First-principles data

When ScBiSe2Te (R3m) is calculated with PBE+D3(BJ), the elastic stiffness constant C13 is 23.01 GPa, the elastic stiffness constant C33 is 63.69 GPa, the elastic stiffness constant C44 is 23.78 GPa and the VRH Poisson's ratio is 0.245.
When NaCsGeF₆ (F4̄3m) is calculated with HSE06@PBE, the computed energy band gap is 8.21 eV.